HSE06-D3(BJ)//r²SCAN+rVV10 predicts that a neutral Sb atom on Si's site in adsorbate-free Si(001)-(2×1) (2.36 nm² supercell) (remark: r2SCAN+rVV10 missed its lab check; its electronic state is in doubt) has a ΔE(9→6), negative when favorable of -0.14 eV.